melt-quenched amorphous InGaZnO<sub>4</sub> (quench rate 3 K/ps), Ga atom (with a share of the trapped electrons; neighbours O at 1.84, 1.89 and 1.99 Å; nearest metal In at 2.81 Å; 1.64 Å from the defect) at an O vacancy (charge 0; the missing O was bonded to 2 In and 1 Ga; nearest metals Ga at 1.6 Å, In at 1.8 Å, In at 2.4 Å, Ga at 3.3 Å and Zn at 3.4 Å); r2SCAN (remark: a learned potential made the glass); change in atomic-sphere s occupancy Δn<sub>s</sub> (same atom, with the defect minus without): 0.09